{"formula": "amorphous In-Ga-Zn-O (In:Ga:Zn = 3:2:1)", "case": "O atom (bonded to 2 In and 1 Ga; 3.13 Å from the defect) at interstitial H (charge -1; as H on metal; nearest metals In at 1.8 Å, Ga at 2.4 Å, Ga at 2.9 Å, In at 2.9 Å and Zn at 3.0 Å)", "xc": "DFT (r2SCAN)", "remark": "not checked against measurements; a learned potential made the glass; usually not the lowest form at this charge; without the cell's charged background, about 0.2 eV higher per unit of positive charge; with the core hole its sign may differ", "initial-state O 1s binding-energy shift (relative to its element's mean in the defect-free film) [eV]": -0.82, "initial-state O 1s binding-energy shift (relative to the same atom without the defect) [eV]": -0.07}
{"formula": "amorphous gallium-zinc oxide (5:1 Ga:Zn)", "case": "O atom (bonded to 2 Ga and 1 Zn; to 3 Ga without the defect; 2.92 Å from the defect) at an O vacancy (charge 0; the missing O was bonded to 2 Ga and 1 Zn; nearest metals Ga at 1.3 Å, Zn at 1.8 Å, Ga at 2.4 Å, Ga at 2.9 Å and Zn at 3.5 Å)", "xc": "DFT (r2SCAN)", "remark": "not checked against measurements; a learned potential made the glass; with the core hole its sign may differ", "initial-state O 1s binding-energy shift (relative to its element's mean in the defect-free film) [eV]": -0.07, "initial-state O 1s binding-energy shift (relative to the same atom without the defect) [eV]": -0.28}
{"formula": "amorphous In-Ga-Zn-O (In:Ga:Zn = 1:4:1)", "case": "O atom (bonded to 1 In, 2 Ga and 1 Zn; 2.90 Å from the defect) at an O vacancy holding one H (charge +1; as H on metal; the missing O was bonded to 1 In, 1 Ga and 1 Zn; nearest metals Ga at 1.9 Å, In at 2.2 Å, Zn at 2.2 Å, Ga at 3.4 Å and Ga at 3.6 Å)", "xc": "DFT (r2SCAN)", "remark": "not checked against measurements; a learned potential made the glass; without the cell's charged background, about 0.2 eV higher per unit of positive charge; with the core hole its sign may differ", "initial-state O 1s binding-energy shift (relative to its element's mean in the defect-free film) [eV]": 0.82, "initial-state O 1s binding-energy shift (relative to the same atom without the defect) [eV]": 0.25}
{"formula": "amorphous indium-gallium oxide (3:1 In:Ga)", "case": "O atom (bonded to 1 In and 2 Ga; 2.64 Å from the defect) at an O vacancy (charge +2; the missing O was bonded to 3 In and 1 Ga; nearest metals In at 2.0 Å, In at 2.0 Å, Ga at 2.2 Å, In at 2.6 Å and Ga at 3.7 Å)", "xc": "DFT (r2SCAN)", "remark": "not checked against measurements; a learned potential made the glass; without the cell's charged background, about 0.2 eV higher per unit of positive charge; with the core hole its sign may differ", "initial-state O 1s binding-energy shift (relative to its element's mean in the defect-free film) [eV]": -0.22, "initial-state O 1s binding-energy shift (relative to the same atom without the defect) [eV]": 0.34}
{"formula": "amorphous Ga-Zn oxide (Ga:Zn = 1:1)", "case": "O atom (bonded to 2 Ga and 1 Zn; 3.28 Å from the defect) (the higher in shift of 2 such) at an O vacancy (charge +2; the missing O was bonded to 2 Ga and 1 Zn; nearest metals Ga at 2.0 Å, Ga at 2.4 Å, Zn at 2.7 Å, Ga at 3.5 Å and Ga at 3.7 Å)", "xc": "DFT (r2SCAN)", "remark": "not checked against measurements; a learned potential made the glass; without the cell's charged background, about 0.2 eV higher per unit of positive charge; with the core hole its sign may differ", "initial-state O 1s binding-energy shift (relative to its element's mean in the defect-free film) [eV]": 0.29, "initial-state O 1s binding-energy shift (relative to the same atom without the defect) [eV]": 0.11}
{"formula": "amorphous In-Ga-Zn oxide (In:Ga:Zn = 2:1:1)", "case": "O atom (bonded to 2 Ga and 2 Zn; 2.30 Å from the defect) at an O vacancy with one H 2.9 Å away (charge -1; as H on metal; the missing O was bonded to 2 In, 1 Ga and 1 Zn; the metals nearest to the vacant site are Ga at 1.6 Å, In at 1.9 Å, Zn at 2.3 Å, In at 2.3 Å and Zn at 3.0 Å)", "xc": "DFT (r2SCAN)", "remark": "not checked against measurements; a learned potential made the glass; it may ionize in a larger cell; metals trap two of the electrons, and in HSE06 such forms are almost never as stable as charge +1; without the cell's charged background, about 0.2 eV higher per unit of positive charge; with the core hole its sign may differ", "initial-state O 1s binding-energy shift (relative to its element's mean in the defect-free film) [eV]": 0.50, "initial-state O 1s binding-energy shift (relative to the same atom without the defect) [eV]": 0.12}
{"formula": "InGaZnO₄ (amorphous)", "case": "O atom (bonded to 1 In and 2 Ga; 2.55 Å from the defect) at an O vacancy with one H 3.5 Å away (charge -1; as H on metal; the missing O was bonded to 3 In and 1 Ga; the metals nearest to the vacant site are In at 1.6 Å, In at 1.8 Å, In at 2.2 Å, Zn at 3.5 Å and Ga at 3.6 Å)", "xc": "DFT (r2SCAN)", "remark": "not checked against measurements; a learned potential made the glass; metals trap two of the electrons, and in HSE06 such forms are almost never as stable as charge +1; without the cell's charged background, about 0.2 eV higher per unit of positive charge; with the core hole its sign may differ", "initial-state O 1s binding-energy shift (relative to its element's mean in the defect-free film) [eV]": -0.16, "initial-state O 1s binding-energy shift (relative to the same atom without the defect) [eV]": 0.15}
{"formula": "amorphous In-Ga-Zn oxide (In:Ga:Zn = 10:1:1)", "case": "O atom (bonded to 3 In; 2.57 Å from the defect) at an O vacancy holding one H (charge +1; as H on metal; the missing O was bonded to 3 In and 1 Zn; nearest metals In at 2.2 Å, In at 2.3 Å, Zn at 2.7 Å, In at 2.7 Å and Zn at 3.6 Å)", "xc": "DFT (r2SCAN)", "remark": "not checked against measurements; a learned potential made the glass; without the cell's charged background, about 0.2 eV higher per unit of positive charge; with the core hole its sign may differ", "initial-state O 1s binding-energy shift (relative to its element's mean in the defect-free film) [eV]": 0.11, "initial-state O 1s binding-energy shift (relative to the same atom without the defect) [eV]": 0.37}
{"formula": "amorphous Ga-Zn oxide (Ga:Zn = 1:5)", "case": "O atom (bonded to 1 Ga and 2 Zn; 3.18 Å from the defect) at an O vacancy (charge 0; the missing O was bonded to 1 Ga and 3 Zn; nearest metals Zn at 1.6 Å, Ga at 1.6 Å, Zn at 2.4 Å, Zn at 2.4 Å and Ga at 3.2 Å)", "xc": "DFT (r2SCAN)", "remark": "not checked against measurements; a learned potential made the glass; with the core hole its sign may differ", "initial-state O 1s binding-energy shift (relative to its element's mean in the defect-free film) [eV]": -0.01, "initial-state O 1s binding-energy shift (relative to the same atom without the defect) [eV]": 0.15}
{"formula": "amorphous In-Ga oxide (In:Ga = 2:1)", "case": "O atom (bonded to 4 In; 3.27 Å from the defect) at two interstitial H from a split H2 (charge 0; as one H on metal and a hydroxyl; the metals nearest to either H are In at 1.8 Å, Ga at 2.6 Å, In at 2.7 Å, In at 2.7 Å and In at 2.8 Å)", "xc": "DFT (r2SCAN)", "remark": "not checked against measurements; a learned potential made the glass; with the core hole its sign may differ", "initial-state O 1s binding-energy shift (relative to its element's mean in the defect-free film) [eV]": -0.35, "initial-state O 1s binding-energy shift (relative to the same atom without the defect) [eV]": 0.14}
{"formula": "amorphous indium-zinc oxide (1:5 In:Zn)", "case": "O atom (bonded to 1 In and 3 Zn; 3.16 Å from the defect) at an O vacancy (charge +2; the missing O was bonded to 4 Zn; nearest metals Zn at 2.2 Å, Zn at 2.2 Å, Zn at 2.3 Å, Zn at 2.6 Å and In at 2.9 Å)", "xc": "DFT (r2SCAN)", "remark": "not checked against measurements; a learned potential made the glass; without the cell's charged background, about 0.2 eV higher per unit of positive charge; with the core hole its sign may differ", "initial-state O 1s binding-energy shift (relative to its element's mean in the defect-free film) [eV]": 0.02, "initial-state O 1s binding-energy shift (relative to the same atom without the defect) [eV]": 0.06}
{"formula": "amorphous In-Ga-Zn-O (In:Ga:Zn = 3:1:1)", "case": "O atom (bonded to 3 In; 2.79 Å from the defect) at an O vacancy holding one H (charge -1; as H on metal; the missing O was bonded to 2 In, 1 Ga and 1 Zn; nearest metals Zn at 2.0 Å, Ga at 2.1 Å, In at 2.3 Å, In at 2.5 Å and In at 3.2 Å)", "xc": "DFT (r2SCAN)", "remark": "not checked against measurements; a learned potential made the glass; it may ionize in a larger cell; metals trap two of the electrons, and in HSE06 such forms are almost never as stable as charge +1; without the cell's charged background, about 0.2 eV higher per unit of positive charge; with the core hole its sign may differ", "initial-state O 1s binding-energy shift (relative to its element's mean in the defect-free film) [eV]": -0.28, "initial-state O 1s binding-energy shift (relative to the same atom without the defect) [eV]": -0.14}
{"formula": "amorphous In-Ga-Zn-O (In:Ga:Zn = 1:3:6)", "case": "O atom (bonded to 1 In, 2 Ga and 1 Zn; to 1 In, 1 Ga and 2 Zn without the defect; 3.72 Å from the defect) at an O vacancy (charge +2; the missing O was bonded to 2 Ga and 1 Zn; nearest metals Ga at 2.0 Å, Zn at 2.5 Å, Zn at 3.1 Å, Ga at 3.2 Å and Zn at 3.4 Å)", "xc": "DFT (r2SCAN)", "remark": "not checked against measurements; a learned potential made the glass; includes a lasting rearrangement of the glass; without the cell's charged background, about 0.2 eV higher per unit of positive charge; with the core hole its sign may differ", "initial-state O 1s binding-energy shift (relative to its element's mean in the defect-free film) [eV]": -0.05, "initial-state O 1s binding-energy shift (relative to the same atom without the defect) [eV]": 0.05}
{"formula": "amorphous Ga-Zn oxide (Ga:Zn = 2:1)", "case": "O atom (bonded to 2 Ga and 1 Zn; 3.09 Å from the defect) at interstitial H (charge -1; as a hydroxyl; nearest metals Ga at 2.5 Å, Zn at 2.5 Å, Zn at 2.5 Å, Ga at 3.0 Å and Ga at 3.0 Å)", "xc": "DFT (r2SCAN)", "remark": "not checked against measurements; a learned potential made the glass; metals trap two of the electrons; includes a lasting rearrangement of the glass; without the cell's charged background, about 0.2 eV higher per unit of positive charge; with the core hole its sign may differ", "initial-state O 1s binding-energy shift (relative to its element's mean in the defect-free film) [eV]": -0.06, "initial-state O 1s binding-energy shift (relative to the same atom without the defect) [eV]": 0.01}
{"formula": "amorphous indium-zinc oxide (5:1 In:Zn)", "case": "O atom (bonded to 3 In and 1 Zn; 3.82 Å from the defect) at interstitial H (charge -1; as H on metal; nearest metals In at 1.9 Å, In at 1.9 Å, In at 3.2 Å, In at 3.2 Å and In at 3.5 Å)", "xc": "DFT (r2SCAN)", "remark": "not checked against measurements; a learned potential made the glass; usually not the lowest form at this charge; includes a lasting rearrangement of the glass; without the cell's charged background, about 0.2 eV higher per unit of positive charge; with the core hole its sign may differ", "initial-state O 1s binding-energy shift (relative to its element's mean in the defect-free film) [eV]": 0.01, "initial-state O 1s binding-energy shift (relative to the same atom without the defect) [eV]": 0.17}
{"formula": "amorphous indium-zinc oxide (1:3 In:Zn)", "case": "O atom (bonded to 2 In and 2 Zn; 3.30 Å from the defect) at interstitial H (charge +1; as a hydroxyl; nearest metals Zn at 2.3 Å, Zn at 2.4 Å, In at 2.6 Å, In at 2.8 Å and In at 2.9 Å)", "xc": "DFT (r2SCAN)", "remark": "not checked against measurements; a learned potential made the glass; without the cell's charged background, about 0.2 eV higher per unit of positive charge; with the core hole its sign may differ", "initial-state O 1s binding-energy shift (relative to its element's mean in the defect-free film) [eV]": -0.22, "initial-state O 1s binding-energy shift (relative to the same atom without the defect) [eV]": 0.07}
{"formula": "amorphous Ga-Zn oxide (Ga:Zn = 1:2)", "case": "O atom (neighbours Ga at 1.83 Å (which has 4 O), Zn at 1.88 Å (4 O), Zn at 1.92 Å (4 O); 3.75 Å from the defect) at an O vacancy (charge +2; the missing O was bonded to 1 Ga and 2 Zn; nearest metals Zn at 2.4 Å, Ga at 2.4 Å, Zn at 3.0 Å, Zn at 3.2 Å and Zn at 3.5 Å)", "xc": "DFT (r2SCAN)", "remark": "not checked against measurements; a learned potential made the glass; without the cell's charged background, about 0.2 eV higher per unit of positive charge; with the core hole its sign may differ", "initial-state O 1s binding-energy shift (relative to its element's mean in the defect-free film) [eV]": -0.55, "initial-state O 1s binding-energy shift (relative to the same atom without the defect) [eV]": -0.85}
{"formula": "amorphous indium-zinc oxide (2:1 In:Zn)", "case": "O atom (bonded to 3 In and 1 Zn; 3.51 Å from the defect) at interstitial H (charge -1; as a hydroxyl; nearest metals In at 2.4 Å, In at 2.5 Å, Zn at 2.6 Å, In at 2.7 Å and In at 2.8 Å)", "xc": "DFT (r2SCAN)", "remark": "not checked against measurements; a learned potential made the glass; it may ionize in a larger cell; metals trap two of the electrons, and in HSE06 such forms are almost never as stable as charge +1; includes a lasting rearrangement of the glass; without the cell's charged background, about 0.2 eV higher per unit of positive charge; with the core hole its sign may differ", "initial-state O 1s binding-energy shift (relative to its element's mean in the defect-free film) [eV]": 0.10, "initial-state O 1s binding-energy shift (relative to the same atom without the defect) [eV]": -0.20}
{"formula": "amorphous In-Ga-Zn-O (In:Ga:Zn = 1:3:2)", "case": "O atom (bonded to 1 In, 1 Ga and 1 Zn; 2.84 Å from the defect) at an O vacancy (charge 0; the missing O was bonded to 2 In, 1 Ga and 1 Zn; nearest metals In at 1.8 Å, Zn at 1.9 Å, In at 2.3 Å, Zn at 3.2 Å and Ga at 3.2 Å)", "xc": "DFT (r2SCAN)", "remark": "not checked against measurements; a learned potential made the glass; includes a lasting rearrangement of the glass; with the core hole its sign may differ", "initial-state O 1s binding-energy shift (relative to its element's mean in the defect-free film) [eV]": -0.34, "initial-state O 1s binding-energy shift (relative to the same atom without the defect) [eV]": 0.00}
{"formula": "amorphous In-Ga oxide (In:Ga = 1:5)", "case": "O atom (bonded to 1 In and 2 Ga; 3.63 Å from the defect) at an O vacancy holding one H (charge -1; as H on metal; the missing O was bonded to 1 In and 2 Ga; nearest metals Ga at 1.3 Å, Ga at 1.8 Å, In at 2.4 Å, Ga at 3.1 Å and Ga at 3.6 Å)", "xc": "DFT (r2SCAN)", "remark": "not checked against measurements; a learned potential made the glass; the structure isn't a minimum in HSE06; it may ionize in a larger cell; metals trap two of the electrons, and in HSE06 such forms are almost never as stable as charge +1; without the cell's charged background, about 0.2 eV higher per unit of positive charge; with the core hole its sign may differ", "initial-state O 1s binding-energy shift (relative to its element's mean in the defect-free film) [eV]": -0.51, "initial-state O 1s binding-energy shift (relative to the same atom without the defect) [eV]": -0.05}
{"formula": "amorphous In-Ga-Zn-O (In:Ga:Zn = 1:1:4)", "case": "O atom (bonded to 2 In and 2 Zn; 2.60 Å from the defect) at an O vacancy holding two H (charge 0; as two H on metals; the missing O was bonded to 2 In and 2 Zn; nearest metals In at 2.0 Å, Zn at 2.1 Å, Zn at 2.2 Å, In at 2.9 Å and Ga at 3.1 Å)", "xc": "DFT (r2SCAN)", "remark": "not checked against measurements; a learned potential made the glass; with the core hole its sign may differ", "initial-state O 1s binding-energy shift (relative to its element's mean in the defect-free film) [eV]": -0.47, "initial-state O 1s binding-energy shift (relative to the same atom without the defect) [eV]": 0.18}
{"formula": "amorphous In-Ga-Zn-O (In:Ga:Zn = 1:2:1)", "case": "O atom (bonded to 2 Ga and 2 Zn; 3.69 Å from the defect) at an O vacancy with one H 3.3 Å away (charge -1; as H on metal; the missing O was bonded to 2 Ga and 1 Zn; the metals nearest to the vacant site are In at 1.5 Å, Ga at 1.8 Å, Zn at 2.1 Å, In at 3.2 Å and Ga at 3.3 Å)", "xc": "DFT (r2SCAN)", "remark": "not checked against measurements; a learned potential made the glass; metals trap two of the electrons, and in HSE06 such forms are almost never as stable as charge +1; without the cell's charged background, about 0.2 eV higher per unit of positive charge; with the core hole its sign may differ", "initial-state O 1s binding-energy shift (relative to its element's mean in the defect-free film) [eV]": -0.01, "initial-state O 1s binding-energy shift (relative to the same atom without the defect) [eV]": -0.81}
{"formula": "amorphous In-Ga-Zn-O (In:Ga:Zn = 2:1:2)", "case": "O atom (bonded to 3 Zn; 3.73 Å from the defect) at interstitial H (charge -1; as a hydroxyl; nearest metals Zn at 2.6 Å, In at 2.6 Å, In at 2.9 Å, In at 2.9 Å and In at 3.0 Å)", "xc": "DFT (r2SCAN)", "remark": "not checked against measurements; a learned potential made the glass; it may ionize in a larger cell; metals trap two of the electrons, and in HSE06 such forms are almost never as stable as charge +1; without the cell's charged background, about 0.2 eV higher per unit of positive charge; with the core hole its sign may differ", "initial-state O 1s binding-energy shift (relative to its element's mean in the defect-free film) [eV]": -0.45, "initial-state O 1s binding-energy shift (relative to the same atom without the defect) [eV]": -0.07}
{"formula": "amorphous indium-gallium oxide (1:1 In:Ga)", "case": "O atom (bonded to 2 In and 1 Ga; 3.19 Å from the defect) at interstitial H (charge -1; as H on metal; nearest metals Ga at 1.6 Å, In at 2.0 Å, Ga at 2.7 Å, In at 2.7 Å and Ga at 3.3 Å)", "xc": "DFT (r2SCAN)", "remark": "not checked against measurements; a learned potential made the glass; usually not the lowest form at this charge; without the cell's charged background, about 0.2 eV higher per unit of positive charge; with the core hole its sign may differ", "initial-state O 1s binding-energy shift (relative to its element's mean in the defect-free film) [eV]": -0.13, "initial-state O 1s binding-energy shift (relative to the same atom without the defect) [eV]": 0.14}